[WC] cubic BAs [F4̄3m, #216], (111) in-plane biaxial strain of +2.4%, no out-of-plane cell relaxation: electron band mass = 0.31 m₀
[PBEsol] ZnMgSe₂ [R3̄m, #166] (remark: doubtful: the gap is so narrow that the bands may be inverted): electron band mass = 0.22 m₀
[PBE] NaCl-type MgSe, ε = +3% along [110], all other strain components zero: electron band mass = 0.29 m₀
[PBEsol] GaAl3N4 [P3m1]: electron band mass = 0.27 m₀
[PBEsol] Zn₂HgS₃ [P3m1, #156]: electron band mass = 0.10 m₀
[mBJ] zinc-blende SiC: electron band mass = 0.32 m₀; vs observed: electron mass 0.345 m_e (cubic, average mass at X valley)
[PBE+D3(BJ)] zinc-blende InP [F-43m], +2.4% uniaxial strain along [111]: electron band mass = 0.04 m₀; vs observed: unstrained InP (zincblende, F-43m): electron mass 0.077 m_e (300 K)
[GLLB-SC] zinc-blende GaAs, uniaxially strained by +1.5% along [001]: electron band mass = 0.04 m₀; vs observed: unstrained GaAs (zinc blende, F-43m): electron mass 0.067 m_e (0 K)
[PBE] zinc-blende SiGe, -1% (001) biaxial strain: electron band mass = 0.27 m₀
[AM05] GaB₂N₂P [I4̄m2, #119] (remark: doubtful): electron band mass = 0.40 m₀
[PBE] AlGaP₂ [P4̄m2, #115], +1.2% (110) biaxial strain: electron band mass = 0.36 m₀
[LDA] α-BeSO₄, -2.4% (001) biaxial strain: electron band mass = 0.61 m₀
[r2SCAN] AlIn₂SbAs₂ [I4̄m2, #119]: electron band mass = 0.04 m₀
[LDA] GeC [R-3m], +3% uniaxial strain along [1-100], other dimensions held: electron band mass = 0.29 m₀
[PBE] Sr2ZnN2 [I4/mmm]: electron band mass = 0.34 m₀
[PBEsol] AlSb [F-43m], +2.25% uniaxial strain along [111], other dimensions held (remark: doubtful): electron band mass = 0.16 m₀; vs observed: unstrained AlSb (zincblende, F-43m): electron mass 0.39 m_e